Calculated properties

crystal	space group	case	functional	remark	result
clean Cu(111)	-	C atom (bonded to 2 H and 2 C; one of 2 alike) of intact adsorbed BuSH, coverage 1.14 per nm²	RPBE ΔSCF on r2SCAN+rVV10 geometries	not checked against measurements; the hole is probably overscreened in this small cell	core-level C 1s binding-energy shift (relative to C bonded to 2 H and 2 C in gaseous BuSH, the lower in binding energy of 2 such, after adding the adsorbate-free surface's work function) -1.00 eV
surface-hydroxylated m-ZrO₂(1̄11) (4.5 OH_br/nm²)	-	C atom (bonded to 2 H and 2 C; one of 2 alike) of intact adsorbed Ru(EtCp)2, coverage 0.75 per nm²	HSE06 ΔSCF on r2SCAN+rVV10 geometries	not checked against measurements	core-level C 1s binding-energy shift (relative to C bonded to 2 H and 2 C in gaseous Ru(EtCp)2) -0.49 eV
OH-terminated amorphous SiO₂ (4.1 OH nm⁻²)	-	C atom (in C12H14Hf; bonded to 3 H and C; one of 2 alike) of the adsorbed product of the step O-H* + O-Hf(MeCp)2(OMe)* → (O)2Hf(MeCp)2* + MeOH (earlier: Hf(MeCp)2Me(OMe) binds at O-H and loses Me as CH4), coverage 0.69 per nm²	PBEsol ΔSCF on r2SCAN+rVV10 geometries	not checked against measurements; one small patch, and a learned potential made the glass; the surface is metastable, as it has a lower form; the product may have lower forms	core-level C 1s binding-energy shift (relative to C bonded to 3 H and C in gaseous Hf(MeCp)2Me(OMe)) 0.10 eV
OH-terminated amorphous HfO₂ (6.7 OH nm⁻²)	-	C atom (bonded to 3 H and C; one of 3 alike) of intact adsorbed tBuCOOH, coverage 0.84 per nm²	PBEsol ΔSCF on r2SCAN+rVV10 geometries	not checked against measurements; one small patch, and a learned potential made the glass; at best metastable, as a reacted form is lower	core-level C 1s binding-energy shift (relative to C bonded to 3 H and C in gaseous tBuCOOH, a mean over 3 such atoms) -1.07 eV
Ru(0001) with 1 ML of H in fcc sites	-	C atom (bonded to 3 H and N; one of 2 alike) of intact adsorbed SiH3(NMe2), coverage 0.99 per nm²	RPBE ΔSCF on r2SCAN+rVV10 geometries	not checked against measurements	core-level C 1s binding-energy shift (relative to C bonded to 3 H and N in gaseous SiH3(NMe2), after adding the adsorbate-free surface's work function) -1.01 eV
β-Si₃N₄(0001) surface with 6.0 NH₂ and 6.0 NH groups per nm²	-	C atom (in a molecule with no bond to the surface; bonded to 2 H, O and C; one of 3 alike) of intact adsorbed (3-aminopropyl)triethoxysilane, coverage 0.67 per nm²	r2SCAN ΔSCF on r2SCAN+rVV10 geometries	not checked against measurements	core-level C 1s binding-energy shift (relative to C bonded to 2 H, O and C in gaseous APTES) -0.80 eV; initial-state part of the C 1s shift (relative to C bonded to 2 H, O and C in gaseous APTES) 0.08 eV; final-state (screening) part of the C 1s shift (relative to C bonded to 2 H, O and C in gaseous APTES) -0.88 eV
clean Co(0001)	-	C atom (bonded to H, O and C, and to Co of the surface) of intact adsorbed butanal, coverage 1.19 per nm²	PBEsol ΔSCF on r2SCAN+rVV10 geometries	not checked against measurements	core-level C 1s binding-energy shift (relative to C bonded to H, O and C in gaseous butanal, after adding the adsorbate-free surface's work function) -3.59 eV
p(2×2)-O/Ir(111) (0.25 ML, fcc hollow)	-	C atom (bonded to 2 H, N and C; C-N 1.39 Å, C-C 1.51 Å) of intact adsorbed SiH3(NEt2), coverage 0.98 per nm²	r2SCAN ΔSCF on r2SCAN+rVV10 geometries	not checked against measurements; at best metastable, as a reacted form is lower	core-level C 1s binding-energy shift (relative to C bonded to 2 H, N and C in gaseous SiH3(NEt2), after adding the adsorbate-free surface's work function) -0.86 eV; initial-state part of the C 1s shift (relative to C bonded to 2 H, N and C in gaseous SiH3(NEt2), after adding the adsorbate-free surface's work function) 2.32 eV; final-state (screening) part of the C 1s shift (relative to C bonded to 2 H, N and C in gaseous SiH3(NEt2), after adding the adsorbate-free surface's work function) -3.18 eV
bare RuAl(110)	-	C atom (bonded to H, 2 C and Ru, and to Ru of the surface) of intact adsorbed (2,4-dimethylpentadienyl)(ethylcyclopentadienyl)ruthenium, coverage 1.00 per nm²	RPBE ΔSCF on r2SCAN+rVV10 geometries	not checked against measurements; partly dissociated, with a bond stretched by over 18%	core-level C 1s binding-energy shift (relative to C bonded to H, 2 C and Ru in gaseous Ru(EtCp)(dmpd), 1.42, 1.43 and 2.20 Å from its heavy neighbours, after adding the adsorbate-free surface's work function) -0.32 eV
(111) facet of In₂O₃ in the bixbyite structure, hydroxylated to 3.4 bridging OH per nm²	-	C atom (in C2H3O2; bonded to 2 O and C) of the adsorbed product of the step OH* + AcOH → OAc* + H2O, coverage 0.56 per nm²	PBEsol ΔSCF on r2SCAN+rVV10 geometries	not checked against measurements; the product may have lower forms; less sure, as electrons probably drifted into a level that the hole pulls down	BE(C 1s) − BE(C 1s, C bonded to 2 O and C in AcOH gas) -2.33 eV
TiN(100) (clean surface)	-	C atom (in C4H12NSi; bonded to N and 3 C) of the adsorbed product of the step SiH2(NHtBu)2 → SiH2(NHtBu)* + NHtBu*, coverage 0.86 per nm²	PBEsol ΔSCF on r2SCAN+rVV10 geometries	not checked against measurements; the program warned about the relaxation's electronic state; the product may have lower forms; the hole is probably overscreened in this small cell	core-level C 1s binding-energy shift (relative to C bonded to N and 3 C in gaseous SiH2(NHtBu)2, after adding the adsorbate-free surface's work function) -0.99 eV
bare GaN(10-10)	-	C atom (bonded to O and Mo; one of 5 alike) of intact adsorbed Mo(CO)6, coverage 1.01 per nm²	PBEsol ΔSCF on r2SCAN+rVV10 geometries	not checked against measurements; less sure, as electrons probably drifted into a level that the hole pulls down	core-level C 1s binding-energy shift relative to C bonded to O and Mo in gaseous hexacarbonylmolybdenum -1.41 eV
clean Mo(110)	-	C atom (bonded to H, 2 C and Ni) of intact adsorbed NiCp2, coverage 0.89 per nm²	PBEsol ΔSCF on r2SCAN+rVV10 geometries	not checked against measurements; partly dissociated, with a bond stretched by over 18%; at best metastable, as a reacted form is lower	shift in C 1s core ionisation energy (binding energy plus adsorbate-free surface work function) relative to carbon attached to 4 H in CH₄ gas -1.86 eV
SiO₂ layer on the 4H-SiC(11̄00) surface	-	C atom (bonded to 4 Si at 1.86 to 1.90 Å; 2.3 Å from the defect's centre; 3.7 Å into the 4H-SiC from the interface) at interstitial H (charge -1; 5.5 Å into the 4H-SiC from the interface) in a stack	PBEsol ΔSCF on HSE06 geometries	atoms' shifts narrowly missed their lab check; one small model of the interface	C 1s binding energy shift with respect to the average in the interior of defect-free 4H-SiC -0.60 eV; initial-state (IS) core-level shift ΔE_IS of C 1s, with the mean binding energy inside defect-free 4H-SiC taken as zero -0.58 eV; core-hole relaxation contribution to the C 1s chemical shift vs. the defect-free 4H-SiC interior average -0.02 eV
hydroxylated α-Al₂O₃(0001) (15.3 bridging OH/nm²)	-	C atom (in a molecule with no bond to the surface; bonded to 3 H and C) of intact adsorbed BuOH, coverage 0.73 per nm²	r2SCAN ΔSCF on r2SCAN+rVV10 geometries	not checked against measurements	core-level C 1s binding-energy shift (relative to C bonded to 3 H and C in gaseous BuOH) -0.74 eV; initial-state part of the C 1s shift (relative to C bonded to 3 H and C in gaseous BuOH) 0.17 eV; final-state (screening) part of the C 1s shift (relative to C bonded to 3 H and C in gaseous BuOH) -0.91 eV
4H-silicon carbide	P6₃mc, #186	B_Si–Ge_Si pair, 4H polytype, charge -1, on the Si site with 4 C at 1.89 to 1.90 Å, atom: C with 1 B at 1.74 Å, 2 Si at 1.88 Å and 1 Ge at 1.96 Å, 1.7 Å from the defect	HSE06 ΔSCF on r2SCAN geometries	such values missed their lab check	carbon 1s core-electron binding energy minus its value at the same site in the defect-free lattice -0.54 eV; C 1s binding energy minus its site-averaged value in the defect-free lattice -0.51 eV
clean (101) face of TiO₂ in the anatase structure	-	C atom (in C4F6; bonded to 2 F and 2 C; one of 2 alike) of reacted hexafluorobutadiene (rearranged), coverage 0.86 per nm²	HSE06 ΔSCF on r2SCAN+rVV10 geometries	not checked against measurements; other products may be lower	BE(C 1s) − BE(C 1s, C bonded to 2 F and C in C₄F₆ gas) 0.40 eV
Ge(100)-(2×1), with one H on each dimer atom	-	C atom (in C6H18N3Ti; bonded to 3 H and N; one of 6 alike) of the adsorbed product of the step Ge-H* + Ti(NMe2)4 → Ge-Ti(NMe2)3* + HNMe2, coverage 0.78 per nm²	r2SCAN ΔSCF on r2SCAN+rVV10 geometries	not checked against measurements; the product may have lower forms	C 1s core-level shift referenced to C with 3 H neighbours and one N neighbour in Ti(NMe2)4 vapour, averaged over 8 such atoms 0.05 eV; initial-state part of the C 1s shift (relative to C bonded to 3 H and N in gaseous Ti(NMe2)4, a mean over 8 such atoms) 1.11 eV; final-state (screening) part of the C 1s shift (relative to C bonded to 3 H and N in gaseous Ti(NMe2)4, a mean over 8 such atoms) -1.06 eV
Si(100)-(2×1), with one H on each dimer atom	-	C atom (in C5H5Ni; bonded to H, 2 C and Ni; one of 5 alike) of the adsorbed product of the step Si-H* + NiCp2 → Si-Ni(C5H5)* + CpH, coverage 0.85 per nm²	HSE06 ΔSCF on r2SCAN+rVV10 geometries	not checked against measurements; the product may have lower forms; less sure, as electrons probably drifted into a level that the hole pulls down	C 1s BE shift from C with 4 bonded H neighbors in CH₄ vapor -1.60 eV
clean Rh(111)	-	C atom (in C2H6Al; bonded to 3 H and Al, and to Rh of the surface) of the adsorbed product of the step AlMe3 → AlMe2* + Me*, coverage 1.01 per nm²	PBEsol ΔSCF on r2SCAN+rVV10 geometries	not checked against measurements; the product may have lower forms	C 1s CLS (reference: C bonded to 3 H and Al in TMAl gas, WF of the adsorbate-free surface added) -0.62 eV
clean W(110)	-	C atom (bonded to 2 H, C and Zn) of intact adsorbed ZnEt2, coverage 0.88 per nm²	PBEsol ΔSCF on r2SCAN+rVV10 geometries	not checked against measurements; at best metastable, as a reacted form is lower	core-level C 1s binding-energy shift (relative to C bonded to 2 H, C and Zn in gaseous ZnEt2, after adding the adsorbate-free surface's work function) -1.52 eV
clean Ti(0001)	-	C atom (in C5HF4O2; bonded to H and 2 C, and to 2 Ti of the surface) of reacted hexafluoroacetylacetone (enol) (split into C5HF4O2 (on Ti), 2 × F (on Ti) and H (on Ti)), coverage 0.84 per nm²	RPBE ΔSCF on r2SCAN+rVV10 geometries	not checked against measurements; other products may be lower	core-level C 1s binding-energy shift (relative to C bonded to H and 2 C in gaseous Hhfac, after adding the adsorbate-free surface's work function) -2.61 eV
hydroxylated wurtzite ZnO(0001), with 5.6 bridging OH per nm²	-	C atom (bonded to O and 2 C, and to O of the surface) of intact adsorbed acetylacetone (enol), coverage 0.92 per nm²	HSE06 ΔSCF on r2SCAN+rVV10 geometries	not checked against measurements; the slab has an unscreened polarization field; at best metastable, as a reacted form is lower; a bond of the surface opens	C 1s BE relative to C coordinated to O and 2 C in acetylacetone vapor (1.31, 1.38 and 1.49 Å from the adjacent heavy atoms) -1.87 eV
bare Ta(110)	-	C atom (in C6H18HfN3; bonded to 3 H and N; C-N 1.44 Å) of the adsorbed product of the step Hf(NMe2)4 → Hf(NMe2)3* + NMe2*, coverage 0.81 per nm²	RPBE ΔSCF on r2SCAN+rVV10 geometries	not checked against measurements; the product may have lower forms; the hole is probably overscreened in this small cell; a charge-transfer final state, so the main line may lie higher	core-level C 1s binding-energy shift (relative to C bonded to 3 H and N in gaseous Hf(NMe2)4, a mean over 8 such atoms, after adding the adsorbate-free surface's work function) -0.43 eV
clean Si-Co-Si trilayer-terminated CoSi₂(111)	-	C atom (in C8H21N2Si; bonded to N and 3 C; C-N 1.48 Å, C-C 1.52 to 1.53 Å) of reacted SiH2(NHtBu)2 (split into C8H21N2Si (on Co and Si) and H (on Co and Si)), coverage 0.91 per nm²	r2SCAN ΔSCF on r2SCAN+rVV10 geometries	not checked against measurements; other products may be lower; the hole is probably overscreened in this small cell; a charge-transfer final state, so the main line may lie higher	core-level C 1s binding-energy shift (relative to C bonded to N and 3 C in gaseous SiH2(NHtBu)2, after adding the adsorbate-free surface's work function) 0.00 eV
unpassivated diamond (100) 2×1 with symmetric dimers	-	C atom (in CH2AlCl; bonded to 2 H and Al, and to C of the surface) of reacted AlMe2Cl (split into CH2AlCl (on C), CH3 (on C) and H (on C)), coverage 0.99 per nm²	HSE06 ΔSCF on r2SCAN+rVV10 geometries	not checked against measurements; other products may be lower	ΔE_B(C 1s) relative to gaseous Me2AlCl (reference C bound to 3 H and Al) -0.59 eV